crystal, symmetry, system, measured, functional, remark, calculated band gap [eV]
orthorhombic Nb, "Fddd, No. 70", at 9 GPa, "Nb (phase not stated) at ambient pressure: band gap = 0 eV (a metal, no gap)", WC, -, 0.00
tetragonal MgTe, "P4_2/mnm, No. 136", at 2 GPa, "MgTe (zincblende, F-43m) at ambient pressure: band gap = 3.4 eV (direct, low temperature)", GW (G₀W₀@r²SCAN), -, 4.10
cubic Sr3BiBr3, "Pm-3m, No. 221", -, -, HSE, -, 2.23
orthorhombic Ca2SnO4, "Pbam, No. 55", +3% biaxial strain in the (001) plane, unstrained Ca2SnO4 (Pbam): band gap = 5.05 eV, HISS, -, 5.42
monoclinic ordered Sn0.25Si0.375Ge0.375, "Cm, No. 8", -, -, GW (G₀W₀@HSE06), -, 0.83
zinc-blende ZnSe, -, -, band gap = 2.8 eV (0 K), r²SCAN+D3(BJ), -, 1.88
monoclinic HfPtHg, "P2_1/m, No. 11", -, -, HSE, -, 0.00
trigonal BaCoSiO6, "P312, No. 149", -, -, HSE12s, "not the ground state; doubtful: the run may have ended in a false, metastable or unconverged electronic or spin state", 0.00